Calculated properties

- Mo (bcc) sigma-5 (210)[001] symmetric tilt boundary containing Pd, 1 solute atom per 0.89 nm²: r²SCAN (remark: not checked against measurements) free-surface segregation energy from a substitutional site in bulk Mo (negative if bound) (solute at its most stable site on either fracture surface) -2.01 eV